| Crystal | Space group | Case | Functional | Remark | Net magnetic moment [μB per atom] |
|---|---|---|---|---|---|
| Co2PtNiAl2 | P4mm | - | HSEsol | doubtful: the cell isn't fully relaxed | 0.4 |
| MnPd2In | Fm-3m | -0.75% biaxial strain in the (001) plane | LAK | - | 1.1 |